- Sc3Au5 intermetallic (P4/mmm, tetragonal), (111) surface: r2SCAN surface energy 1.3 J/m2